zinc-blende GaP, substitutional Be impurity at the Ga site, dopant-favourable growth limit, (Δμ_Be, Δμ_Ga) = (-0.23, -0.56) eV with respect to the elements | r2SCAN with HSE06 band edges (remark: not checked against measurements) | formation energy in the -1 charge state with the Fermi level at the valence band maximum 0.95 eV | formation energy for E_F in the middle of the band gap -0.18 eV
amorphous multicomponent oxide with In, Ga and Zn cations in a mole ratio of 1:4:1, O atom (bonded to 1 In and 2 Ga; 2.75 Å from the defect) at an O vacancy holding two H (charge 0; as two H on metals; the missing O was bonded to 3 Ga and 1 Zn; nearest metals Ga at 1.7 Å, Ga at 2.0 Å, Ga at 2.4 Å, Zn at 2.7 Å and Ga at 3.5 Å) | LAK on r2SCAN geometries (remark: such values missed their lab check; a learned potential made the glass) | electric quadrupole coupling constant C_Q of the O-17 nucleus 3.47 MHz
solid Co(tmeda)(C4H14NSi2)2 (C4H14NSi2 has SMILES C[SiH](C)[N-][SiH](C)C), molecular crystal, SG P21/c, 4 f.u./primitive cell | rev-vdW-DF2 | average length of the Co–N bonds 2.058 Å | closest intermolecular H···H contact 2.19 Å | shortest C···H contact between neighbouring molecules 2.87 Å | shortest Si···H contact between neighbouring molecules 3.31 Å
rutile SnO2 in P42/mnm, Zn on Sn's site next to interstitial H, in its lowest form at each charge | HSE06 (remark: not checked against measurements) | formation energy relative to the unstrained crystal at -1.5% hydrostatic volume strain, charge -1, Fermi energy at the valence band edge 64 meV | formation energy relative to the unstrained crystal at +1.5% hydrostatic volume strain, charge -1, Fermi energy at the valence band edge -71 meV | E_form(ε_biax = -2%) − E_form(ε_biax = 0), (001) plane, q = -1, E_F = E_V 153 meV | E_form(ε_biax = +2%) − E_form(ε_biax = 0), (001) plane, q = -1, E_F = E_V -189 meV | formation enthalpy change of the defect in charge state -1 with uniaxial loading along [100] to -1% strain, preferred orientation, Fermi energy at the valence-band edge 13 meV | formation enthalpy change of the defect in charge state -1 with uniaxial loading along [100] to +1% strain, preferred orientation, Fermi energy at the valence-band edge -23 meV
ordered GeSe0.75S0.25 in P-1, No. 2, K interstitial defect, alloy with ordered site occupancies | r2SCAN+rVV10 (remark: this charge state isn't settled) | r_min(K–S), charge state q = +1 2.68 Å
bare C54-TiSi2(001), N atom (bonded to 2 C and Si) of intact adsorbed SiH3(NiPr2), coverage 0.64 per nm² | RPBE ΔSCF on r2SCAN+rVV10 geometries (remark: its lab check passed, but had no case like this; the thin slab distorts; the surface is metastable, as it has a lower form; a bond of the surface opens) | N 1s core-level binding energy (CLBE, Fermi-level reference, aligned to one measured peak) 398.01 eV
Rh interstitial in a-Al2SiO5, q = +1 e, Fermi level in mid-gap, arithmetic mean over the global-minimum sites of the cells | PBEsol on r2SCAN geometries (remark: not checked against measurements; a learned potential made the glass; this method may prefer other sites) | solution energy relative to bulk Rh 3.29 eV | solution energy (atomic Rh reference) -3.39 eV
hydroxylated monoclinic HfO2(001) surface (7.6 bridging OH/nm²), F atom (bonded to 2 Hf of the surface) of reacted NF3 (split into NO (with O from the slab, on O) and 3 × F (on Hf)), coverage = 0.95/nm2 | HSE06 ΔSCF on r2SCAN+rVV10 geometries (remark: its lab check passed, but had no case like this; other products may be lower) | F 1s core-level binding energy (CLBE, from the surface's pre-adsorption vacuum level, aligned to one measured peak) 689.87 eV